Formula, Case, Method, Remark, Calculated mean energy of the lowest majority-spin Mo d level in the gap (above the valence band edge) [eV], Calculated bottom of the lowest majority-spin Mo d level in the gap (above the valence band edge) [eV], Calculated top of the lowest majority-spin Mo d level in the gap (above the valence band edge) [eV], Filling of the lowest majority-spin Mo d level in the gap [%], Share on Mo of the lowest majority-spin Mo d level in the gap [%]
monoclinic β-Ga2O3 (C2/m) with 2.5% of the Ga atoms replaced by Mo (9.5×10²⁰ cm⁻³), "charge-neutral periodic doping, site bonded to 6 oxygen atoms, cell fixed to the undoped r2SCAN lattice, no spin-orbit interaction", DFT (r2SCAN), not checked against measurements, 2.30, 2.28, 2.30, 100, 82